Calculations on In3Ga6As8Te [R3m] (far pair) with DFT-HSE06 yield a calculated largest energy gap near the Fermi level of 0.601 eV and a calculated energy gap between occupied and unoccupied states of 0.000 eV. Calculations on a neutral Cr-on-Pd antisite in a sheet of CrPd2O6 (27-atom cell, from the pure elements) with DFT-r2SCAN (remark: doubtful) yield an E<sub>f</sub> of -4.47 eV. Calculations on Mn<sub>2</sub>FeAl<sub>3</sub> [P4/mmm, No. 123] with DFT-r2SCAN yield a net spin moment of 0.76 μB per atom. Calculations on the (100) surface of CoPt<sub>3</sub>Ni<sub>2</sub> [C2/m, No. 12] (6.5 Å slab) with PBEsol+DMFT yield a max. long-lived d moment (PM state) of 1.743 Bohr magnetons and a maximum instantaneous local moment of a d shell of 1.996 Bohr magnetons. Calculations on the (110) surface of Au<sub>2</sub>CuSn<sub>4</sub> [C2/m, No. 12] (11.6 Å slab) with DFT-PBEsol yield a calculated energy band gap of 0.00 eV. Calculations on a (101) film of Pt<sub>3</sub>Ga (approx. thickness 9 Å, Co instead of the outermost Pt) with PBEsol+DMFT yield a max. long-lived d moment (PM state) of 1.756 Bohr magnetons and a maximum instantaneous local moment of a d shell of 1.927 Bohr magnetons. With rev-vdW-DF2, we obtain for Ti-site Fe (Fe<sub>Ti</sub>) in 1T-TiSe<sub>2</sub> [P-3m1, No. 164] (1-in-9 replacement) a D(E) averaged from about 0.4 eV below to about 0.4 eV above E<sub>F</sub> of 0.428 states/eV per atom, a spin polarisation near the Fermi level of -20.32 %, a net spin magnetization integrated over the cell of 1.258 Bohr magnetons and a maximum local spin moment of 1.371 Bohr magnetons. Calculations on a neutral missing Zr atom (v<sub>Zr</sub>) in ZrTi<sub>2</sub>N<sub>3</sub> [P-3m1, No. 164] (periodic cell with 48 atoms) with DFT-HSE06 yield a D(E) averaged from about 0.4 eV below to about 0.4 eV above E<sub>F</sub> of 0.292 states/eV per atom. Calculations on N-site P (P<sub>N</sub>) (next to 3 Mg and 3 Ta) in Mg<sub>4</sub>Ta<sub>3</sub>MnN<sub>8</sub> [R-3m, No. 166] (1-in-16 replacement) with DFT-r2SCAN yield a substitution energy of 3.93 eV. Calculations on Sb substituting for Pt in PtS2O8 [C2/m] (1 in 4) with rVV10 yield a net spin magnetization integrated over the cell of 1 Bohr magnetons and a maximum local spin moment of 0.177 Bohr magnetons. With CHGNet 0.3.0+D3(BJ) (machine-learned potential), we obtain for a sheet of TiBr2 [C2/m] (2 layers) a cleavage energy E<sub>cl</sub> of 0.38 J/m2. Calculations on a neutral Cu-on-Mg antisite (site 1 of 3) in Mg6CuGaO8 [P4/mmm] (32-atom cell) with MS-B86bl yield a D(E) averaged from about 0.4 eV below to about 0.4 eV above E<sub>F</sub> of 0.175 states/eV per atom. Calculations on a (100) film of Co<sub>2</sub>N (approx. thickness 8 Å, Ir instead of the outermost Co) with DFT-r2SCAN yield a work function of 5.26 eV. With DFT-HSE06, we obtain for ordered La<sub>2</sub>S<sub>0.5</sub>Se<sub>2.5</sub> [Immm, No. 71] a calculated largest energy gap near the Fermi level of 1.377 eV and a calculated energy gap between occupied and unoccupied states of 1.377 eV. Calculations on Mg<sub>4</sub>Rh<sub>2</sub>PtAu [R-3m, No. 166] with DFT-PBEsol yield an E<sub>form</sub> of -0.59 eV/atom. With PET-OMat-S+D3(BJ) (machine-learned potential), we obtain for AuAlS<sub>2</sub> [R-3m, No. 166] a B<sub>0</sub> of 88 GPa.